Calculated properties

r2SCAN+rVV10 gives the reaction [C5H7O2]* + RuCpEt(CO)2 → [C5H7O2]Ru(C5H5)Et(CO)* + CO (RuCpEt(CO)2 = dicarbonyl(cyclopentadienyl)(ethyl)ruthenium) at a full inhibitor layer of acetylacetone (enol) (bound by Hacac → C5H7O2* + ½ H2; 2.5 per nm²), less one molecule per cell, on bare Ru(0001) (1.57 nm² cell) (remark: not checked against measurements) a ΔE_rxn (separated reactants → separated products) of 0.76 eV.
rev-vdW-DF2//r2SCAN+rVV10 gives the etch step (*O)2Si(CH3)2 + HF(g) + H2O(g) → (*O)2SiF(CH3) + CH4(g) + H2O(g) (HF replacing CH3, with H2O as the proton's relay) on a-SiO₂ with 4.1 Si-CH₃ groups/nm² (fourfold-coordinated Si, initially 1.64/1.65 Å from its O neighbors and 1.84/1.85 Å from its C neighbors, 1.85 Å bond dissociates, 1.45 nm² simulation cell) (remark: not checked against measurements; may include the release of crowding strain; one patch of a glass that a learned potential made; one site of one small amorphous model) a ΔE (separated reactants → separated products) of -1.52 eV and an energy of the adsorbed products relative to the separated reactants of -1.97 eV.
rev-vdW-DF2//r2SCAN+rVV10 predicts that the reaction C7H5O* + H2 → benzaldehyde + H* at a full inhibitor layer of benzaldehyde (bound by benzaldehyde → C7H5O* + ½ H2; 2.0 per nm²) on bare Mo(110) (1.54 nm² cell) (remark: r2SCAN+rVV10 missed its lab check on layers' densities and losses) has a reaction energy from the separated reactants to the adsorbed products of -0.95 eV, a ΔE_rxn (separated reactants → separated products) of 2.67 eV and a reaction energy for desorption of the gaseous product of 3.62 eV.
rev-vdW-DF2 predicts that the surface reaction C₂H₄(ads) + O(ads) → CH₂CH(ads) + OH(ads) on Ir(211) (remark: not checked against measurements) has a reaction energy relative to isolated adsorbed species, without coadsorbate interactions of -0.08 eV.
optB88-vdW//rev-vdW-DF2 predicts that the reaction AlH(hfac)* → AlH* + hfac* on Rh(111) (hfac: hexafluoroacetylacetonate) (remark: this method puts whole depositions too far uphill) has a reaction energy relative to isolated adsorbed species, without coadsorbate interactions of 1.39 eV.
RPBE//rev-vdW-DF2 predicts that surface decomposition of CHCC* to CCC* + H* on the Al termination of θ-CuAl₂(001) (remark: not checked against measurements; the surface itself rearranges) has a reaction energy relative to isolated adsorbed species, without coadsorbate interactions of 0.96 eV.
rev-vdW-DF2//r2SCAN+rVV10 gives the reaction SiMe3(NMe2) → SiC5H15N(H)* (in which the surface's O-H bond parts, with what it took from the surface in brackets; SiMe3(NMe2) = (dimethylamino)trimethylsilane) on amorphous WO3 with 4.1 OH per nm² (a model of tungsten's native oxide) (1.46 nm² cell) (remark: not checked against measurements; one patch of a glass that a learned potential made) a reaction energy from the separated reactants to the adsorbed products of -1.56 eV.
ωB97M-V//r2SCAN+rVV10 gives the etch step *Hf + *OH + HF(g) + H2O(g) → *Hf-F + H2O(g) + H2O(g) (HF turning OH into H2O, with H2O as the proton's relay) on hydroxylated monoclinic HfO2(001), with 7.6 bridging OH per nm² (1.06 nm² cell) (remark: not checked against measurements; other bonds change too) a best-site net reaction energy including product desorption, relative to the separated reactants of -0.44 eV.
rev-vdW-DF2 predicts that the reaction Al(Me-amd)Cl* → Al(Me-amd)* + Cl* on Al-terminated RuAl(100) (Me-amd: N,N'-dimethylacetamidinate) (remark: this method puts whole depositions too far uphill) has a reaction energy relative to isolated adsorbed species, without coadsorbate interactions of 0.21 eV.
r2SCAN+rVV10//rev-vdW-DF2 gives the reaction CCN* → C2* + N* on Ru/Si-terminated CsCl-type RuSi(110) (remark: not checked against measurements) a reaction energy relative to isolated adsorbed species, without coadsorbate interactions of 0.50 eV.
RPBE//rev-vdW-DF2 gives CCCHCCC* → CCHCC* + C2* on Al/Ir-terminated IrAl(110) (remark: not checked against measurements) a reaction energy relative to isolated adsorbed species, without coadsorbate interactions of 0.25 eV.
HSE06-D3(BJ)//r2SCAN+rVV10 predicts that the reaction N-H* + HfI4 → N-HfI3* + HI on β-Si₃N₄(0001) surface terminated with 6.0 OH nm⁻² and 6.0 NH nm⁻² (A = 1.50 nm² per cell) (remark: not checked against measurements; other bonds change too; the slab has a lower form) has a reaction energy from the separated reactants to the adsorbed products of -0.42 eV, a ΔE_rxn (separated reactants → separated products) of 0.05 eV and a reaction energy for desorption of the gaseous product of 0.47 eV.
rev-vdW-DF2//r2SCAN+rVV10 predicts that the etch step (*Si)2Si(OH)2 + H2O2(g) → (*Si)Si(OH)3 + *Si(OH) (H2O2 breaking the Si-Si back bond; once the site has reacted with 1 H2O) on Si(111), with one H on each top Si atom (1.15 nm² cell) (remark: not checked against measurements) has a product energy with respect to the separated reactants of -4.30 eV.
r2SCAN+rVV10//rev-vdW-DF2 predicts that the reaction Ti(N(CH3)2)(Cp)* → Ti(Cp)* + N(CH3)2* on N/Ti-terminated TiN(100) (remark: this method puts whole depositions too far uphill) has a reaction energy relative to isolated adsorbed species, without coadsorbate interactions of 1.46 eV.
rev-vdW-DF2 predicts that the reaction CH2NCH* → CH2* + HCN* on Ni/Si-terminated NiSi(010) (axes b < a < c) (remark: not checked against measurements) has a reaction energy relative to isolated adsorbed species, without coadsorbate interactions of -0.22 eV.